Computed values

orthorhombic B4Mo (Immm), (110) surface, d_slab = 10.1 Å | DFT-PBE (remark: doubtful: it includes the strain energy of another functional's geometry) | E_surf: 1.98 J/m²